Computed values

tetragonal CdGe₂MgP₄ [I4̄] by a calculation of effective masses (r2SCAN on HSE06's structure, without spin-orbit coupling) -> distance from the holes' edge to the other spin's 0.00 eV
tetragonal AgCd₂InSe₄ [I4̄2m] by HSE06 -> calculated least direct gap 1.19 eV
rhombohedral Ca₄O₅Zn [R3̄m] by r2SCAN+U, scaled to measurement -> energy of Mn²⁺'s emission from r2SCAN+U 1.67 eV
monoclinic BiO₄Sm [C2/c] by r2SCAN+rVV10 -> formation energy -2.2 eV per atom